First-principles data

| crystal | space group | system | experiment | method | remark | result |
|---|---|---|---|---|---|---|
| TaSe2 | - | nanosheet, in-plane εxx = εyy = +1% | - | PBEsol | - | E_vac − EF 5.48 eV |
| Ni6Pd2GeSi7 | Pm | uniaxial [010] strain of -2.25% | - | MACE-MPA-0 (machine-learned potential) | - | E_strained − E_unstrained 1.326 meV per atom; uniaxial stress σ (positive in tension) -1.462 GPa |
| cubic perovskite TiSrO3 | - | - | band gap 3.25 eV (cubic perovskite) | PBE0 | - | computed energy gap 4.01 eV |
| MnMoGa2 | P21/m | - | - | PBE | - | net magnetic moment μ 0.59 μ_B/atom |
| GaIn3N4 | Pm | - | - | PET-MAD-S 1.6+D3(BJ) (machine-learned potential) | - | cell volume per atom 14.3 A^3/atom |
| Al4Se3Te3 | P2/m | (001) plane strained biaxially by -1.5% | - | PBE+D3(BJ) | - | cell volume per atom 23.4 A^3/atom |
| W2N | P-31m | biaxially strained by +2% in the (0001) plane, cell otherwise fixed | - | optB88-vdW | doubtful | DOS near EF (about ±0.2 eV) 0.516 states/eV per atom |
| InGaS2 | - | sheet, -0.5% biaxial strain in its plane | - | HSE06 | - | computed energy gap 3.21 eV |
| RuCuAl | Imma | on the lattice of CoCuAl | - | PBEsol | - | DOS near EF (about ±0.2 eV) 0.552 states/eV per atom |
| Al2MnO4 spinel | Fd-3m | biaxially strained by -2.4% in the (001) plane, cell otherwise fixed | - | SevenNet-0 (machine-learned potential) | - | E_strained − E_unstrained 15.74 meV per atom; ⟨σ∥⟩ (tension positive) -10.85 GPa |
| Al2YLaO6 | R32 | uniaxial [0001] strain of -0.5% | - | PBE | - | E_strained − E_unstrained 0.300 meV per atom; uniaxial stress σ (positive in tension) -1.651 GPa |
| LaIr3 | R-3m | - | band gap 0 eV (a metal, no gap) | LAK | - | computed energy gap 0.00 eV |
| Mo2S3Se | P3m1 | -1.5% uniaxial strain along [1-100] | - | PBE+D3(BJ) | - | cell volume per atom 17.7 A^3/atom |
| Ni3Pd2CoFe2 | C2/m | - | - | PBEsol | - | cell volume per atom 11.8 A^3/atom |
| ferroelectric orthorhombic HfO2 | - | - | HfO2 (phase not stated): band gap 5.6 eV | GLLB-SC | - | computed energy gap 7.47 eV |
| Ga8P5As3 | Pm | biaxially strained by +1.5% in the (100) plane, cell otherwise fixed | - | GFN1-xTB (tight binding) | - | E_strained − E_unstrained 4.865 meV per atom; ⟨σ∥⟩ (tension positive) 2.178 GPa |
| Ni5Lu | P6/mmm | (11-20) plane strained biaxially by +1.2% | - | WC | - | computed energy gap 0.00 eV |
| Sn3S2Se4 | R3 | at a pressure of 1.5 GPa | - | HSE06@PBE | - | computed energy gap 1.04 eV |
| Pb6ZrBa | P4/mmm | keeping the BaZrIn6 lattice | - | PBEsol | - | computed energy gap 0.00 eV |
| Pd2CoNiO4 | P2/m | - | - | PET-OMat-S (machine-learned potential) | without LO-TO splitting | highest phonon wavenumber at q = 0 (without LO–TO splitting) 649 cm⁻¹ |
| AlB2 | P6/mmm | biaxially strained by -4.5% in the (0001) plane, cell otherwise fixed | - | PBEsol | - | average nearest-neighbor distance 1.877 angstrom; shortest Al–neighbor distance in the first coordination shell 2.322 angstrom; maximum distance from Al to its first-shell neighbors 2.322 angstrom |
| Ga2InSb3 | I-4m2 | biaxially strained by +2.4% in the (100) plane, cell otherwise fixed | - | PBEsol | without LO-TO splitting | highest phonon wavenumber at q = 0 (without LO–TO splitting) 199 cm⁻¹ |
| MoWSe4 | - | nanosheet, uniaxially strained in-plane by +1.5%, normal to a shortest lattice vector, remaining dimensions unchanged | - | HSE06@PBE | - | E_vac − E_VBM 5.36 eV |
| hydrophilite (CaCl2) | - | (010) plane strained biaxially by -1.2% | unstrained CaCl2 (Pnnm): band gap 10.5 eV (single crystal, XPS and quantum yield) | r²SCAN | doubtful: the cell may not be fully relaxed | computed smallest direct gap 5.923 eV |
| ZrHf3O8 | Pmm2 | - | - | LDA | - | cell volume per atom 10.6 A^3/atom |
| CuPt-ordered Ga2PAs | R3m | (11-20) plane strained biaxially by +0.75% | - | GFN1-xTB (tight binding) | - | cell volume per atom 23.4 A^3/atom |
| Al3Zr4C6 | P63/mmc | uniaxial strain ∥ [0001]: +3%, transverse dimensions constant | - | LDA | - | DOS near EF (about ±0.4 eV) 0.102 states/eV per atom |
| Fe2PtPd9 | P4/mmm | - | - | LDA | - | cell volume per atom 13.8 A^3/atom |
| Cd3PbS4 | R3m | - | - | r²SCAN | - | reciprocal of the direction-averaged inverse hole effective mass 1.180 m0 |
| Ni2K2O3F2 | C2/m | - | - | PBE+U | - | computed k-mesh bandgap (can be wider than the actual bandgap, values under 0.1 eV given as 0) 1.53 eV |
| CdZnO2 | Cm | - | - | PBE | - | cell volume per atom 14.4 A^3/atom |
| NiCo3Si8 | I4/mmm | (001) plane strained biaxially by +1% | - | PET-OMat-S (machine-learned potential) | - | E_strained − E_unstrained 1.527 meV per atom; ⟨σ∥⟩ (tension positive) 1.873 GPa |